crystal & space group & system & method & remark & result \\
\hline
MgO & Fm-3m & Au on Mg's site, net spin 1 μB at charge 0 and 0 μB at charge -1 & DFT-r2SCAN & such values missed their lab check & luminescence band width at 0 K for capture of an electron by the defect with charge 0 0.71 eV; 0 K emission peak width (FWHM) for capture of a VBM hole by the -1 charge state 0.63 eV \\
clean Si(100)-p(2×2) with buckled dimers & - & band of the bend of CH bonded to two C and Hf (mixed with the C-C stretch of CH bonded to two C and Hf; the 4th highest in wavenumber of 6 such; 2 modes per cell) at the reacting site after the step HfCp(NMe2)3 → Hf(C5H5)(NMe2)2* + NMe2*, 1.2 nm² surface cell & DFT-PBEsol & not checked against measurements; the product may have lower forms & IIR per cell (E ⊥ surface) 5.2 km/mol \\
reactant complex of the oxidative addition Rh(Me-amd)(CO) + HF → RhH(Me-amd)F(CO) in the gas phase & - & singlet; Me-amd: N,N'-dimethylacetamidinate & ωB97X-D3(BJ) & - & F–H distance (bond broken in the reaction) 0.96 angstrom; Mayer bond order (MBO) of the F–H bond cleaved during the reaction 0.90; Rh–F distance (bond formed in the reaction) 3.66 angstrom; Mayer bond index of the Rh-F bond that the reaction creates 0.02; Rh–H distance (bond formed in the reaction) 2.83 angstrom; Mayer bond index of the Rh-H bond that the reaction creates 0.00 \\
uncovered Co(0001) substrate & - & recoil ejection of Co from the surface, Co in the outermost position with 9 Co–Co bonds to the surface, given a kick 50° off the outward normal in a randomly chosen open azimuth, supercell area 0.63 nm², 0 K & PBEsol on r²SCAN geometries & the same calculation in r2SCAN missed its lab check on differences between elements' cohesive energies & unrelaxed removal energy of neutral Co (all atoms fixed) 7.31 eV \\
bare AlN(10-10) & - & O atom (bonded to C, and to Al of the surface; O-C 1.19 Å, O-surface Al 1.97 Å) of intact adsorbed CoCp(CO)2, coverage 1.08 per nm² & HSE06 ΔSCF on r²SCAN+rVV10 geometries & not checked against measurements & core-level O 1s binding-energy shift (relative to O bonded to C in gaseous CoCp(CO)2) -0.58 eV \\
amorphous gallium zinc oxide with an atomic Ga:Zn ratio of 5:1 & - & O atom (bonded to 3 Ga; 3.95 Å from the defect) at interstitial H (charge +1; as a hydroxyl; nearest metals Ga at 2.4 Å, Ga at 2.4 Å, Ga at 2.8 Å, Ga at 3.0 Å and Ga at 3.1 Å) & DFT-r2SCAN & such values missed their lab check; a learned potential made the glass & NQCC C_Q for ¹⁷O 5.36 MHz; η (EFG) 0.44 \\
O-deficient site (V_O) with added H close to the a-Hf₀.₅Zr₀.₅O₂/a-SiO₂ interface & - & within non-crystalline Hf₀.₅Zr₀.₅O₂, 1.2 Å from interface no. 1 & DFT-HSE06 & one site in one model; not checked against measurements & binding energy (positive if bound) relative to interstitial H 4.5 Å into the amorphous Hf₀.₅Zr₀.₅O₂, Fermi level at the CBM of amorphous Hf₀.₅Zr₀.₅O₂ -1.37 eV \\
Ag diffusion along the coincidence interface of Cu(111) with C-terminated 3C-SiC(-1-1-1) & - & periodic interface cell with 13:9 surface cells, 13.9° between the lattices, SiC strain -1.4% × -1.4% & DFT-PBEsol & the same calculation in r2SCAN missed its lab check; an idealized interface & energy difference between substitutional Ag and the most stable state of Ag there 0.00 eV; relative energy of the substitutional Ag–vacancy pair on Cu sites, referenced to the most stable Ag state there 0.57 eV \\
AlSc & No. 221 & isolated [100] nanowire with a diameter of 1.32 nm, made, periodic Al₁₂Sc₁₂ cell of 24 atoms, current parallel to the wire, at 300 K & DFT-r2SCAN & not checked against measurements; magnetic here, unlike the bulk, perhaps spuriously & ballistic conductance at E − EF = -0.2 eV 8.50 G₀; ballistic conductance at E − EF = -0.1 eV 7.65 G₀; ballistic conductance at E − EF = +0.1 eV 8.57 G₀; ballistic conductance at E − EF = +0.2 eV 8.34 G₀ \\
uncovered (1̄11) face of HfO₂ in the monoclinic phase & - & one impact of a neutral 25 eV Ar atom, 30° from the surface normal, b = 1.97 Å from O (1.0 Å below top) and b = 0.48 Å from Hf (1.5 Å below top), T_slab = 0 K, depth below the uppermost host atom, negative above & r²SCAN molecular dynamics & one trajectory, not a mean & potential energy gain after 37.4 fs 17.48 eV; potential energy gain after 41.6 fs 11.31 eV; potential energy gain after 59.2 fs 4.37 eV; potential energy gain after 67.3 fs 6.04 eV; potential energy gain after 75.4 fs 7.03 eV; potential energy gain after 91.6 fs 7.63 eV \\
reaction Ru(acac)2(CO)2* + H* → Ru(acac)(CO)2* + Hacac* on Ru(10-15) precovered with 8.9 H per nm² & - & 1.69 nm² cell, Hacac: acetylacetone (enol), acac: acetylacetonate & rev-vdW-DF2 & DFT didn't follow the whole path & transition-state Ru–O bond length for the bond being broken 2.12 angstrom; oxygen-hydrogen distance in the activated complex (bond being formed) 2.35 angstrom; magnitude of the imaginary vibrational wavenumber at the saddle point, slab kept rigid 165 cm-1; transition-state net Bader charge of the adsorbate -1.22 e; change in forward activation energy on including zero-point energy -0.11 eV \\
tetragonal P42/nmc Hf₀.₅Zr₀.₅O₂ with La and P substituting 9.38% and 9.38% of the cations, respectively & - & zero stress, one Hf₁₃Zr₁₃La₃P₃O₆₄ special quasirandom structure (SQS) & DFT (LDA) & the same calculation in r2SCAN+rVV10 missed its lab check; the tetragonal cell is distorted, and is tetragonal only on average & relative energy (monoclinic phase = 0) -147.0 meV per formula unit \\
diamond (C) & - & Re_C defect, defect charge +1, spin magnetic moment 2 μB & PBEsol (partly with r²SCAN force constants) + T-matrix & not checked against measurements; leaves out scattering by the defect's spin or reorientation; from a small supercell, whose images affect the defect strongly & lowest resonant phonon-scattering frequency, sharp or broad, from the scattering phase shifts 4.2 THz \\
amorphous indium zinc oxide with an atomic In:Zn ratio of 5:1 & - & O atom (neighbours In at 2.12 Å (which has 6 O), In at 2.15 Å (5 O), In at 2.18 Å (6 O)), quenched structure 1, no defects, broadening of 1 eV, energy axis shifted so the ZnO peak matches experiment & r²SCAN with a full core hole & not checked against measurements; a learned potential made the glass & σ_peak (O K-edge absorption, 1st of 3 peaks) 1.10 Mb; O K-edge absorption cross section at the 2nd of 3 peaks 0.69 Mb; photoabsorption cross-section σ at the 3rd of 3 O K-edge peaks 0.67 Mb \\
α-cristobalite SiO₂(101) surface with 4.9 single silanol groups/nm² & - & reaction O-SiHCl2* + H2 → O-SiH2Cl* + HCl (co-reactant's ligand exchange; following O-H* + SiHCl3 → O-SiHCl2* + HCl; the grafted Si is bonded to one O of the surface), cell area 1.63 nm² & rev-vdW-DF2//r²SCAN+rVV10 & not checked against measurements & reactant adsorption energy (negative if bound) -0.05 eV; ΔE_rxn (separated reactants → separated products) 1.02 eV; energy of the separated products relative to the separated reactants for the best site identified 0.94 eV; ΔE_rxn from separated reactants to products still adsorbed on the surface 0.85 eV; energy cost of releasing the product molecule from the surface into the gas phase 0.18 eV \\
GaInO₄Zn & No. 10 & Hf_In–Oᵢ complex, ordered cation arrangement, at the In site with 6 O nearest neighbours, mean distance 2.19 Å, net magnetization 1 μB in charge state 0 and 0 μB in charge state -1 & HISS & one charge is never the lowest (negative U); such values missed their lab check & E_opt (vertical), electron photoionization to the conduction band from charge -1 2.75 eV; vertical emission energy for radiative hole capture at charge state -1 1.29 eV \\
4H-CSi & No. 186 & substitutional vanadium impurity at the Si site, 4H polytype, charge 0, spin 1/2, on the quasi-cubic site of Si, about Cs symmetry, nucleus: Si with 4 C at 1.88 to 1.90 Å, 3.13 Å from the atom with the most spin & DD-PBE0 on HSE06 geometries & the isotropic part lacks core polarization & ²⁹Si isotropic hf coupling (Axx + Ayy + Azz)/3 -0.99 MHz; anisotropic HF interaction constant b for ²⁹Si (defined by A∥ = a + 2b) -0.38 MHz \\
cubic In₂O₃ & - & N_O defect, charge +2, spin 1/2, about C1 symmetry, nucleus: In with 5 O at 2.11 to 2.23 Å and 1 N at 2.32 Å, 2.32 Å from the atom with the most spin & PBEsol on HSE06 geometries & - & quadrupolar coupling constant CQ of ¹¹⁵In 136 MHz; net spin within the atom's Voronoi cell 0.000 electrons \\
amorphous-phase Hf₂Si₂O₅N₂ & - & one N2 molecule, at one cell's bottleneck, in a ring of 4 Hf, 2 Si, 1 N and 5 O atoms, centred 1.08 Å from the nearest atom of the undisturbed glass, closest contact N to O 2.35 Å & r²SCAN+rVV10 & a learned potential made the glass; bonds of the glass change; for the intact gas, which may also react with the glass; the barrier is only a lower bound for its path & length of the activated jump 2.3 angstrom; Δr_max of the glass atoms (initial to final state of the jump) 1.8 angstrom; ETS − E(shallower site) for that single hop at coarser settings 0.07 eV; diffusion barrier of that individual hop from its more stable site, with coarser settings 3.82 eV \\
SiO₂ on Si₀.₇₅Ge₀.₂₅(110) pseudomorphic to Si & - & O atom (bonded to 2 Si at 1.61 to 1.68 Å with an angle of 140°; 3.3 Å from the defect's centre; 0.8 Å into the amorphous SiO2 from the interface) at a Si dangling bond (backed by three Si, a centre of the Pb family) (charge -1; 0.5 Å into the Si0.75Ge0.25 from the interface) in a stack & HSE06 ΔSCF & atoms' shifts narrowly missed their lab check; one small model of the interface & change in the same atom's O 1s binding energy on introducing the defect -0.57 eV \\
amorphous indium gallium oxide with an atomic In:Ga ratio of 1:2 & - & Ga atom (bonded to 4 O; 2.89 Å from the defect) at interstitial H (charge -1; as H on metal; nearest metals Ga at 1.6 Å, Ga at 2.0 Å, Ga at 2.9 Å, Ga at 3.0 Å and In at 3.1 Å) & DFT-r2SCAN & such values missed their lab check; a learned potential made the glass; usually not the lowest form at this charge & ⁷¹Ga C_Q 14.1 MHz; η (EFG) 0.86 \\
argutite (GeO₂) & - & Rh_Ge defect, charge +1, spin 1, about D2h symmetry, nucleus: Ge with 6 O at 1.85 to 1.90 Å, 3.47 Å from the atom with the most spin, mean of 4 alike & r²SCAN on HSE06 geometries & the isotropic part lacks core polarization & isotropic ⁷³Ge hyperfine constant 1.09 MHz; ⁷³Ge dipolar hyperfine constant T (A∥ = a_iso + 2T) -0.07 MHz \\
added Bi atom in a-Ru₅₀Zr₅₀ & - & relaxed from the largest voids, site-averaged & PBEsol on r²SCAN geometries & not checked against measurements; a learned potential made the glass & solution energy with bulk bismuth as the reference state 0.38 eV; saddle-point energy of the lowest-barrier hop relative to bulk Bi 1.75 eV \\
Al & No. 225 & I bound to a monovacancy, vacancies in thermal equilibrium, I2 partial pressure of 1 bar, neglecting compound formation & RPBE on rescaled r²SCAN geometries & not checked against measurements & common logarithm of the equilibrium I-to-host atom ratio in solid solution at 100 °C -46.8; common logarithm of the equilibrium I-to-host atom ratio in solid solution at 400 °C -27.9; common logarithm of the equilibrium I-to-host atom ratio in solid solution at 800 °C -19.1 \\
theta-Al2O3 & C2/m & interstitial H, net spin 0 μB at charge +1 and 1 μB at charge 0 & HISS & one charge is never the lowest (negative U) & ΔQ (+1/0) 1.94 amu^½ Å; maximum atomic displacement between charge states +1 and 0 0.58 angstrom \\
fluorinated anatase TiO₂ (101) surface bearing 5.2 terminal F/nm² and 5.2 bridging F/nm², after 3.4 O/nm² were each substituted by 2 F & - & reaction O(surface) + F2(g) → 2 F(surface) + 1/2 O2(g), 1.16 nm² supercell & r²SCAN+rVV10 & not checked against measurements; a rebuilt layer, which a real surface needn't reach & cumulative average reaction energy up to this coverage, starting from zero -3.95 eV \\
ZnS (wurtzite), Ca content 4.17% of cation sites & - & 0 GPa, one Zn₄₆Ca₂S₄₈ quasirandom supercell, lowest of the unconstrained ferroelectric switching paths found, 48 formula units & DFT-PBEsol & not checked against measurements & ferroelectric switching barrier 72.4 meV per formula unit \\
clean GaN(101̄0) & - & Si atom (bonded to 3 H and N) of intact adsorbed SiH3(NiPr2), coverage 1.01 × 10¹⁴ cm⁻² & r²SCAN ΔSCF on r²SCAN+rVV10 geometries & not checked against measurements; at best metastable, as a reacted form is lower & Si 2p3/2 core-level shift with respect to gaseous SiH₃(NiPr₂) (its Si bound to 3 H and N) 0.25 eV; ground-state (initial-state) contribution to the Si 2p3/2 CLS relative to Si bonded to 3 H and N in gas-phase SiH₃(NiPr₂) 1.86 eV; Si 2p3/2 core-level shift, final-state (screening) term, referenced to Si bound to 3 H and N in gaseous SiH₃(NiPr₂) -1.61 eV \\
ordered Mg₀.₁₂₅Zn₀.₈₇₅Se & No. 216 & Bi_Mg defect, ordered alloy & DFT-r2SCAN & - & unpaired electron count at charge +1 0.0; unpaired electron count at charge 0 1 \\
Ge-I & - & Bi_Ge–P_Ge complex, at the measured lattice, charge +1, spin 1/2, about Cs symmetry, nucleus: Ge with 4 Ge at 2.44 to 2.45 Å, 5.95 Å from the atom with the most spin, mean of 2 alike & DFT-HSE06 & this charge is never the stable one; the isotropic part lacks core polarization & isotropic ⁷³Ge hyperfine constant -12.3 MHz; ⁷³Ge dipolar hyperfine constant T (A∥ = a_iso + 2T) -0.38 MHz \\
a-C:H with a hydrogen content of 36 at.% (simulation cell C₉₆H₅₄) & - & reaction C=C + HCl → C(Cl)-CH of one molecule with one C=C bond, at one 1.37 Å bond picked for a low product, with the attacked C bonded to 1 H and 2 C, and the double bond's other C to 3 C at angles of 108° and 127° to the bond & r²SCAN+rVV10 & this method missed its lab check on reaction energies; the glass is a bond-switching model & energy of the product minus that of the free molecule plus the empty glass -1.66 eV \\
surface step CH₃CH₂OH* + Br* → CH₃CH₂O* + HBr* on an Mo(110) slab carrying 5.3 preadsorbed Br atoms per nm² & - & supercell area of 1.12 nm² & rev-vdW-DF2 & the layer rearranges into a higher form than its reference, and a lower one may exist & transition-state O–H bond length for the bond being broken 1.73 angstrom; hydrogen-bromine distance in the activated complex (bond being formed) 1.50 angstrom; magnitude of the imaginary vibrational wavenumber at the saddle point, slab kept rigid 37 cm-1; transition-state net Bader charge of the adsorbate -0.61 e; change in forward activation energy on including zero-point energy -0.15 eV \\